| crystal | case | functional | remark | isotropic part of the ²⁵Mg hyperfine tensor [MHz] | ²⁵Mg axial hyperfine parameter b (A∥ = a + 2b) [MHz] |
|---|---|---|---|---|---|
| B1 magnesium monoxide | Zr-for-Mg substitution, charge +1, spin 1/2, about D4h symmetry, nucleus: Mg with 6 O at 2.07 to 2.14 Å, 3.02 Å from the atom with the most spin, mean of 4 alike | r2SCAN on HSE06 geometries | the isotropic part lacks core polarization | 0.57 | -0.15 |